We ran DFT (r2SCAN) on Br_Zn (site 1 of 2) in beta-ZnP₂ (1 in 16) and found that its substitution energy is 3.42 eV.